| Formula | Symmetry | System | Theory | Remark | Result |
|---|---|---|---|---|---|
| Ga8SbAs7 | F-43m | As vacancy | a hydrogen-like model (on r²SCAN's band mass) | a hydrogen-like estimate | depth of the deepest anion vacancy level from the nearest band edge (DD-RSH-CAM) 0.01 eV; donor level below the CBM (DD-RSH-CAM) 0.01 eV |
| In₂AlN₃ (indium aluminum nitride) | Cmc2₁ | V_N defect | the study of a defect in DD-RSH-CAM (with r²SCAN+rVV10's lattice and size correction) | - | depth of the deepest anion vacancy level from the nearest band edge (DD-RSH-CAM) 0.72 eV |
| InGa3N4 | I-42m | N vacancy | the study of a defect in DD-RSH-CAM (with r²SCAN+rVV10's lattice and size correction) | - | depth of the deepest anion vacancy level from the nearest band edge (DD-RSH-CAM) 0.57 eV |